Simulation summary

Q: What does DFT-HSE06 give for PaHCl6 (space group P-1, #2)?
A: The theoretical VBM–CBM gap is 4.1 eV.

Q: What does r²SCAN+rVV10 give for NbRhTe5 (space group Cmcm, #63)?
A: The Rh-4d N(E_F) per eV per Rh atom is 0.35, the Nb-4d N(E_F) per eV per Nb atom is 0.40, the Te-5s N(E_F) per eV per Te atom is 0.010 and the Te-5p N(E_F) per eV per Te atom is 0.37.

Task: estimate the r²SCAN+rVV10 result for Cs3TlCe2S6 (space group C2/m, #12).
Answer: average electron effective mass 42.00 mₑ

Task: estimate the r²SCAN+rVV10 result for In2AlSe4 (space group I-42m).
Answer: density of states at the Fermi energy 0.34 per eV per atom